Simulation summary

methylated a-SiO2 representing SiOCH, with surface densities of 2.8 nm⁻² for Si-CH3 and 1.4 nm⁻² for OH, bis(2,4-dimethylpentadienyl)ruthenium adsorbed, slab cell with a surface area of 1.45 nm²
functional: HSE06-D3(BJ)//r2SCAN+rVV10
remark: not checked against measurements; one patch of a glass that a learned potential made; the slab may have a lower form
molecular adsorption energy (negative if bound): -1.01 eV